DFT results

According to r2SCAN+U+rVV10, MoLiRb2Cl6 [Fm-3m] has a magnetic moment of 0.00 μB/atom.

At the r2SCAN meta-GGA level, AlMn4LiAs4 [I-42m] shows a magnetic moment of 0.00 μB/atom.

According to HSEsol, Mg2SiC2 [Ibam] has a magnetic moment of 0.00 μB/atom.

According to DFT (PBE), FeNaPO4 [Cmcm] has a magnetic moment of 0.00 μB/atom.

At the r2SCAN+U level, ZrMn3F6 [R-3m] shows a magnetic moment of 0.00 μB/atom.

According to r2SCAN+U, NaMn(CO3)2 [P-1] has a magnetic moment of 0.00 μB/atom.

At the r2SCAN+rVV10 level, GdAuSb [P63/mmc] shows a magnetic moment of 0.00 μB/atom.

According to r2SCAN+U+rVV10, Rb2AgFeCl6 [I4/mmm] has a magnetic moment of 0.00 μB/atom.

According to r2SCAN meta-GGA, Ag3K3P2 [R-3m] has a magnetic moment of 0.00 μB/atom.

According to r2SCAN meta-GGA, AuKF2 [I41/amd] has a magnetic moment of 0.00 μB/atom.

According to r2SCAN+D4, C2N2S2ClF3 [P-1] has a magnetic moment of 0.00 μB/atom.

According to r2SCAN meta-GGA, Zr2Cr3B14 [P-6m2] has a magnetic moment of 0.00 μB/atom.